MnP-type molybdenum monoarsenide (space group No. 62) | LDA | DOS within ~0.2 eV of EF 0.599 states/eV per atom
CeZnIn (space group P63/mmc) | rev-vdW-DF2 | DOS within ~0.2 eV of EF 2.227 states/eV per atom | DOS spin polarization near EF 54.71 % | maximum local spin moment 0.661 μ_B
UPt2Ge2 (space group P4/nmm) | r²SCAN | DOS within ~0.2 eV of EF 0.697 states/eV per atom | DOS spin polarization near EF 28.35 % | maximum local spin moment 2.302 μ_B
Rh4AgCu (space group No. 38), at the lattice parameters of Co4AgCu | GGA-PBEsol | DOS within ~0.2 eV of EF 1.396 states/eV per atom | modulus of rigidity (Hill average) 127.5 GPa | Young's modulus (Voigt–Reuss–Hill average) 352.4 GPa | Poisson's ratio (Hill) 0.382 | aggregate compressional wave velocity VP 6.955 km/s | isotropic aggregate VS 3.035 km/s
hexagonal tantalum heminitride (space group No. 162), under uniaxial strain of -1.2% in the [1-100] direction | HSE06 | DOS within ~0.2 eV of EF 0.264 states/eV per atom | strain energy per atom 2.348 meV/atom | axial stress under uniaxial loading (tensile positive) -4.743 GPa
ScFeNiGe2 (space group No. 119) | OFR2 | DOS within ~0.2 eV of EF 0.560 states/eV per atom
Cd4SnSe2Te3 (space group No. 44) | GAM | DOS within ~0.2 eV of EF 0.174 states/eV per atom
CaZr2Mo (space group No. 123) | WC | DOS within ~0.2 eV of EF 0.960 states/eV per atom | mean Fermi velocity ⟨vF⟩ 2.495 10⁵ m/s
Sr2Pt4AgSb3 (space group No. 115), under uniaxial strain of -4.5% in the [001] direction | GGA-PBEsol | DOS within ~0.2 eV of EF 0.383 states/eV per atom | axial stress under uniaxial loading (tensile positive) -2.827 GPa
Ru3Pt2Ag (space group No. 8), ε_biax = -0.5% in the (001) plane | MS0 | DOS within ~0.2 eV of EF 1.039 states/eV per atom
AlB2-type niobium diboride (space group No. 191) | BLYP | DOS within ~0.2 eV of EF 0.351 states/eV per atom | mean Fermi velocity ⟨vF⟩ 7.984 10⁵ m/s
LaAu6Si2 (space group No. 123) | GGA-PBEsol | DOS within ~0.2 eV of EF 0.356 states/eV per atom
Ti3Mo2Al (space group No. 123) | LDA | DOS within ~0.2 eV of EF 1.045 states/eV per atom
Ti3Mo4 (space group No. 139), P = 2.5 GPa | vdW-DF2 | DOS within ~0.2 eV of EF 1.175 states/eV per atom
RuIr (space group No. 164) | r²SCAN (remark: doubtful: the average over energy may be far from the value at the Fermi level itself, and can even change the other way) | DOS within ~0.2 eV of EF 0.846 states/eV per atom
Ag3In (space group No. 139), under uniaxial strain of -0.8% in the [001] direction | BLYP | DOS within ~0.2 eV of EF 0.315 states/eV per atom | mean Fermi velocity ⟨vF⟩ 11.98 10⁵ m/s | strain energy per atom 0.137 meV/atom | axial stress under uniaxial loading (tensile positive) -0.219 GPa
HfTa2VC3 (space group R3m) | BEEF-vdW | DOS within ~0.2 eV of EF 0.756 states/eV per atom
LiO (space group Fm-3m) | LDA | DOS within ~0.2 eV of EF 1.178 states/eV per atom | mean Fermi velocity ⟨vF⟩ 2.662 10⁵ m/s | total energy with respect to the P63/mmc structure 529.8 meV/atom
Ag5Al3 (space group No. 12) | HSE06 | DOS within ~0.2 eV of EF 0.210 states/eV per atom
In5NAs4 (space group No. 139) | r²SCAN | DOS within ~0.2 eV of EF 0.427 states/eV per atom
BaCrS2 (space group No. 129) | r2SCAN+SOC | DOS within ~0.2 eV of EF 0.125 states/eV per atom | maximum local spin moment 3.628 μ_B | highest atom-resolved orbital moment mL in absolute value 0.019 μ_B
Ti2GaN MAX phase, under uniaxial strain of +0.8% in the [1-100] direction | AM05 | DOS within ~0.2 eV of EF 0.415 states/eV per atom
mercury monoxide (space group No. 221), at the lattice parameters of CdO | PBEsol+SOC | DOS within ~0.2 eV of EF 0.490 states/eV per atom | mean Fermi velocity ⟨vF⟩ 2.025 10⁵ m/s
TaZrW2C4 (space group No. 10) | AM05 | DOS within ~0.2 eV of EF 0.340 states/eV per atom